{"compound": "SnGeO4", "space_group": "Cmmm", "system": "(010) biaxial strain, ε = +3%", "method": "DFT (PBE)", "lowest optical phonon frequency at Γ (imaginary shown as negative) [cm⁻¹]": 145.4}
{"compound": "MgZn3S2Se2", "space_group": "P3m1", "method": "PET-MAD-S 1.6 (machine-learned potential)", "lowest optical phonon frequency at Γ (imaginary shown as negative) [cm⁻¹]": 46.41}
{"compound": "PbSrF4", "space_group": "R-3m", "system": "on the lattice of BaSrF4", "method": "optB88-vdW", "lowest optical phonon frequency at Γ (imaginary shown as negative) [cm⁻¹]": 61.35}
{"compound": "LiBaF3", "space_group": "Pm-3m", "method": "DFT (PBEsol)", "lowest optical phonon frequency at Γ (imaginary shown as negative) [cm⁻¹]": 128.6, "average high-frequency dielectric constant": 2.683, "orientationally averaged refractive index in the long-wavelength limit": 1.638, "optical anisotropy Δn (n_e − n_o)": 0.000, "observed": "refractive index = 1.544 (at 632.8 nm)"}